Simulation summary

Ca₂Mn₂Ge₂C (C2/m, #12); GGA-PBEsol; density of states within about 0.2 eV of the Fermi level 0.653 states/eV per atom; spin polarisation near the Fermi level -42.55 %; shear modulus (Hill average) 53.77 GPa; Young's modulus (Hill average) 132.2 GPa; largest spin moment on one atom 1.120 μB; Poisson's ratio (Hill average) 0.229
Sb₃AsN₄O₄ (P1, #1); LDA; energy of formation -0.06 eV per atom
magnesium mercury zinc selenide MgHg₂ZnSe₄ (R3m, #160), +2.4% uniaxial deformation along [0001], cell otherwise fixed; r²SCAN; lowest optical phonon at the zone centre (negative if imaginary) 20.84 cm⁻¹
hafnium palladium silver silicide HfPdAgSi₂ (I4̄m2, #119); r2SCAN-L; energy of formation -0.29 eV per atom
Ag₃C₃N₃TeS₂ (Cm, #8); GGA-PBEsol (remark: doubtful: it relaxed to a cell whose proportions differ from the given one's by over 8%); static permittivity 5.9
intermetallic TiNiIn (P6₃/mmc, #194); GGA-PBEsol; resistivity at 300 K 46.8 μΩ cm
intermetallic BaCa₄Mg (P4/mmm, #123); r²SCAN; resistivity from phonons at 300 K (in the basal plane) 34.41 μΩ cm; resistivity from phonons at 300 K (along c) 47.45 μΩ cm; electron-phonon coupling constant λ 0.327; electrons' mean free path at 300 K 6.610 nm
SnGe₃Se₃Te (Pm, #6), (001) in-plane biaxial strain of -2.4%; revTPSS; calculated smallest direct gap 0.398 eV